DFT results

We ran r2SCAN+rVV10 on a free-standing (100)-cut membrane of rutile-structured TiO$_{2}$ (P42/mnm) comprising 6 cationic layers (2×2 supercell, 5 HF adsorbed on each surface per 54 Å² cell) (remark: not checked against measurements) and found that its ⟨d$_{M}$–O⟩ for surface μ_3-O is 1.96 Å, its mean net Bader charge of surface O coordinated to 3 metal atoms is -1.17 e, its mean d(M–H$_{2}$O) for surface H$_{2}$O bonded to 1 cation is 2.13 Å, its mean Bader charge q$_{B}$ of surface H$_{2}$O ligands bound to 1 metal centre is 0.07 e and its mean net charge (Bader) on surface OH$_{3}$ with no bonded cation neighbours is 0.81 e.